Computed values

Q: What does r²SCAN-D4/SMD//B3LYP-D4 with 12 explicit outer waters give for the aqueous half-reaction [V(OH)(H2O)5]²⁺ + H⁺ + e⁻ ⇌ [V(H2O)6]²⁺ (remark: the method's mean absolute error on like measurements is 0.30 V)?
A: The standard reduction potential vs SHE is -0.35 V.

Q: What does r²SCAN-D4/SMD//B3LYP-D4 with no outer waters and a literature proton hydration energy give for the aqueous half-reaction [Ru(NH3)5(H2O)]³⁺ + e⁻ ⇌ [Ru(NH3)5(H2O)]²⁺ (remark: the same calculation in ωB97M-V/SMD missed its lab check; the method's mean absolute error on like measurements is 0.26 V)?
A: The standard reduction potential vs SHE is -0.03 V.

Task: estimate the ωB97M-V/SMD//B3LYP-D4 with no outer waters and a literature proton hydration energy result for the aqueous half-reaction [Fe(C3H2O4)(H2O)4]⁺ + e⁻ ⇌ [Fe(C3H2O4)(H2O)4] (ligand, in any protonation state: malonate) (remark: this method missed its lab check; the method's mean absolute error on like measurements is 0.49 V).
Answer: standard reduction potential vs SHE 1.07 V

Task: estimate the LC-ωPBE-D3(BJ)/SMD//B3LYP-D4 with no outer waters and a literature proton hydration energy result for the aqueous half-reaction [SnCl(H2O)5]³⁺ + 2 e⁻ ⇌ [SnCl(H2O)3]⁺ + 2 H2O (remark: the same calculation in ωB97M-V/SMD missed its lab check; the method's mean absolute error on like measurements is 0.44 V).
Answer: standard reduction potential vs SHE 0.96 V

Task: estimate the r²SCAN-D4/SMD//B3LYP-D4 with no outer waters and a literature proton hydration energy result for the aqueous half-reaction [RuF4(H2O)2]⁻ + e⁻ ⇌ [RuF4(H2O)2]²⁻ (remark: the same calculation in ωB97M-V/SMD missed its lab check; the method's mean absolute error on like measurements is 0.26 V).
Answer: standard reduction potential vs SHE -1.78 V

Q: What does r²SCAN-D4/SMD//B3LYP-D4 with no outer waters give for the aqueous half-reaction [Cu(OH)(H2O)5]²⁺ + H⁺ + e⁻ ⇌ [Cu(H2O)6]²⁺ (remark: the same calculation in ωB97M-V/SMD missed its lab check; the method's mean absolute error on like measurements is 0.26 V; a ligand is largely a radical, so the oxidation state is only formal)?
A: The standard reduction potential vs SHE is 2.68 V.

Task: estimate the r²SCAN-D4/SMD//B3LYP-D4 with no outer waters and a literature proton hydration energy result for the aqueous half-reaction [Cu(C3H6NO2)(H2O)4]⁺ + e⁻ ⇌ [Cu(C3H6NO2)(H2O)] + 3 H2O (ligand, in any protonation state: L-alaninate) (remark: the same calculation in ωB97M-V/SMD missed its lab check; the method's mean absolute error on like measurements is 0.26 V).
Answer: standard reduction potential vs SHE -0.11 V

Q: What does r²SCAN-D4/SMD//B3LYP-D4 with no outer waters and a literature proton hydration energy give for the aqueous half-reaction [VO(OH)3] + H2O + e⁻ ⇌ [VO(OH)3(H2O)]⁻ (remark: the same calculation in ωB97M-V/SMD missed its lab check; the method's mean absolute error on like measurements is 0.26 V)?
A: The standard reduction potential vs SHE is -0.53 V.